Simulation summary

We ran hybrid DFT (HSE06) on Ga3AlPAs3 (P3m1, #156) (ε_biax = -1% in the (0001) plane) and found that its calculated minimum direct band gap is 1.782 eV, its strain energy per atom is 2.577 meV/atom and its avg. in-plane stress (+ = tension) is -1.883 GPa.
When Pb4Mg2S3Se3 (C2/m, #12) is calculated with MACE-MPA-0 (machine-learned potential), the volume is 26 Å³ per atom.
We ran PET-MAD-S 1.6 (machine-learned potential) on Rb3NbSeTe3 (R3m, #160) (ε_biax = -2.4% in the (0001) plane) and found that its volume is 41 Å³ per atom.
We ran hybrid DFT (HSE06) on Cs5F4I (C2/m, #12) and found that its frequency of the lowest Γ-point optical mode (negative values denote imaginary frequencies) is 25.79 cm⁻¹.
When Pt3Au2 (P-3m1, #164) is calculated with EAM (force field), the C44 is 44.00 GPa, the Hill-averaged Poisson ratio is 0.392, the polycrystalline longitudinal sound velocity is 3.547 km s⁻¹, the vt (polycrystal) is 1.495 km s⁻¹ and the elastic Debye temperature θD is 197.1 K.
We ran GFN1-xTB (tight binding) on In2PAs (P3m1) and found that its frequency of the lowest Γ-point optical mode (negative values denote imaginary frequencies) is 21.13 cm⁻¹.
We ran HSE06+D3(BJ) on gallium(II) sulfide (R3m, #160) (ε_biax = -1.5% in the (0001) plane) and found that its calculated minimum direct band gap is 3.183 eV. Experimentally, unstrained GaS (P63/mmc) has a smallest direct gap of 2.8 eV (298 K, approximate one-photon absorption edge).
When Cd3Zn2Se2Te3 (Imm2) (-1% biaxial strain in the (010) plane) is calculated with rev-vdW-DF2, the calculated minimum direct band gap is 0.400 eV.
When CdZnS2 (R3m, #160) (uniaxial strain ε = -2.4% along [0001]) is calculated with r2SCAN0, the calculated electronic band gap is 3.5 eV.
When Cs2GeCl5Br (I4mm, #107) (uniaxial strain ε = +1.6% along [110]) is calculated with HISS, the calculated electronic band gap is 3.8 eV.
When InAsS4 (I-4, #82) is calculated with PET-MAD-S 1.6+D3(BJ) (machine-learned potential), the C44 is 20.69 GPa, the Hill-averaged Poisson ratio is 0.278, the polycrystalline longitudinal sound velocity is 3.399 km s⁻¹, the vt (polycrystal) is 1.885 km s⁻¹ and the elastic Debye temperature θD is 212.4 K.
We ran SG4 on CaSnTe2 (P4/mmm, #123) and found that its volume is 31 Å³ per atom.
When Ta2NbCN2 (Cm, #8) is calculated with HISS, the volume is 11 Å³ per atom.
We ran SevenNet-l3i5 (machine-learned potential) on In7NP6 (R3m, #160) and found that its formation energy per atom is -0.1 eV atom⁻¹.
We ran DFT (r2SCAN) on TiAu2 (I4/mmm, #139) (ε_biax = -1.2% in the (100) plane) and found that its c-axis length is 8.485 Å, its density ρ is 14.54 g cm⁻³, its mean nearest-neighbour distance is 2.804 Å, its minimum first-shell distance around Au is 2.799 Å, its longest center-to-vertex distance in the Au coordination polyhedron is 2.843 Å and its out-of-plane strain ε⊥ for the (100) orientation is 2.152 %. Experimentally, unstrained TiAu2 (I4/mmm) has c = 8.514 Å.
When NbVNi2 (Imma, #74) is calculated with hybrid DFT (HSE06), the N(E) within ~0.4 eV of EF is 0.527 states/eV per atom, the highest Γ-point phonon frequency of the simulation cell is 292.3 cm⁻¹ and the mixing energy relative to NbNi and VNi in the P4/nmm structure is 41.57 meV/atom.
We ran DFT (r2SCAN) on TaW2VP4 (P-6m2, #187) and found that its density ρ is 10.37 g cm⁻³, its mean nearest-neighbour distance is 2.439 Å, its lattice constant a is 3.232 Å, its c-axis length is 12.80 Å and its ⟨dNN⟩ (V site, 6-fold coordination) is 2.397 Å.
When Ca4MgTe5 (Immm, #71) (+2% biaxial (001) strain at constant perpendicular cell length) is calculated with DFT (r2SCAN), the frequency of the lowest Γ-point optical mode (negative values denote imaginary frequencies) is -80.43 cm⁻¹, the ⟨ε∞⟩ is 6.101 and the zero-frequency electronic refractive index (directional average) is 2.470.
We ran EV93 on InSb2O4Br (P4/mmm, #123) and found that its conduction-band effective mass is 0.28 m0.
We ran DFT (r2SCAN) on Ba3CoO6 (C2/m, #12) (fixed Ba3IrO6 cell) and found that its mean nearest-neighbour distance is 2.097 Å and its ⟨dNN⟩ (Co site, 6-fold coordination) is 1.863 Å.
We ran PET-OMAD-S (machine-learned potential) on AuInSn (P4/nmm, #129) and found that its volume is 22 Å³ per atom.
We ran hybrid DFT (HSE06) on Sr2VWO6 (Fm-3m) (remark: not the ground state; doubtful) and found that its calculated electronic band gap is 0.8 eV.
When HfPtCu2 (P4/mmm, #123) is calculated with SevenNet-l3i5 (machine-learned potential), the frequency of the lowest Γ-point optical mode (negative values denote imaginary frequencies) is 45.38 cm⁻¹.
When InAl4P3As2 (Imm2) (-1.2% biaxial strain in the (001) plane) is calculated with DFT (r2SCAN), the frequency of the lowest Γ-point optical mode (negative values denote imaginary frequencies) is 67.83 cm⁻¹.
When YInSe3 (R3m, #160) is calculated with HLE16 (remark: doubtful), the ⟨ε∞⟩ is 6.455 and the zero-frequency electronic refractive index (directional average) is 2.541.
When MgRuGa (Pmmm) (+0.8% biaxial strain in the (100) plane) is calculated with DFT (r2SCAN), the N(E) within ~0.2 eV of EF is 0.607 states/eV per atom, the mean Fermi velocity ⟨vF⟩ is 4.485 10⁵ m/s, the strain energy per atom is 1.283 meV/atom and the avg. in-plane stress (+ = tension) is 1.066 GPa.
We ran HSEsol+SOC on Ge3S3Se2Te (P3m1, #156) (fixed Hf3S3Se2Te cell) and found that its N(E) within ~0.2 eV of EF is 0.280 states/eV per atom.
When YScGeO5 (C2/c, #15) is calculated with DFT (PBEsol), the volume is 13 Å³ per atom.
When MgZn3Se2Te2 (Cm) is calculated with DFT (PBEsol), the formation energy per atom is -0.6 eV atom⁻¹.
We ran SCAN0 on Al2PSb (P3m1, #156) (ε_biax = +2% in the (0001) plane) and found that its calculated minimum direct band gap is 1.695 eV, its strain energy per atom is 9.512 meV/atom and its avg. in-plane stress (+ = tension) is 3.061 GPa.
We ran LAK on Ag2ZnGeTe4 (I-4, #82) and found that its calculated minimum direct band gap is 0.601 eV.
When Ag2SrSnCl6 (R3) is calculated with DFT (r2SCAN), the ⟨ε∞⟩ is 3.596, the zero-frequency electronic refractive index (directional average) is 1.896 and the signed birefringence (nε − nω) is -0.040.